{"compound": "gaseous P(OMe)2", "system": "name: dimethoxophosphorus", "method": "binary-encounter-Bethe (BEB) theory on G0W0 levels//ωB97X-D3(BJ)", "remark": "this method missed its lab check", "peak electron-impact TICS [Å²]": 12.8}
{"compound": "gaseous AsO2I", "system": "name: iododioxoarsenic", "method": "binary-encounter-Bethe (BEB) theory on G0W0 levels//ωB97X-D3(BJ)", "remark": "this method missed its lab check", "peak electron-impact TICS [Å²]": 10.9}